Calculated properties

r2SCAN+rVV10 on rev-vdW-DF2 geometries run on bare Co(0001), ordered monolayer of the phosphonic acid C6H7O3P (R-PO(OH)2 → RPO3* + H2, R = phenyl), 3.17 molecules per nm², 1 per cell (remark: not checked against measurements; uncertain by about 0.2 μB) finished: FM slab spin moment difference, coated minus uncoated = 0.8 μB per molecule